We ran PBE0-D3(BJ) on gaseous PCl2(NEtMe) and found that its minimum P-Cl distance from the central atom to a ligand is 2.073 Å, its max. P-Cl bond length (central atom to ligand) is 2.100 Å, its P-N bond length (central atom to ligand) is 1.653 Å, its intrinsic atomic orbital (IAO) charge of the central P atom is 0.79 e and its QTAIM atomic charge q(P) at the central atom is 1.80 e.